cubic Ba<sub>6</sub>ZrS<sub>8</sub> (space group No. 225) / DFT (r2SCAN) / B<sub>0</sub> 43 GPa